compound  space group  method  result
Ba2Pd4GaSb3 (barium palladium gallium antimonide)  #115  r²SCAN  electrons per atom (filled shells, Ba 5p) 6.0; band centre from the Fermi level (filled shells, Ba 5p) -13.39 eV; electrons per atom (filled shells, Pd 4d) 9.4; band centre from the Fermi level (filled shells, Pd 4d) -3.14 eV; electrons per atom (filled shells, Ga 4s) 1.5; band centre from the Fermi level (filled shells, Ga 4s) -5.96 eV
Ba2Au2BiSb (barium gold bismuth antimonide)  #187  r2SCAN+rVV10  mean Bader basin volume (Ba) 27.8 Å³; mean Bader basin volume (Au) 30.9 Å³; mean Bader basin volume (Bi) 36.2 Å³; mean Bader basin volume (Sb) 35.2 Å³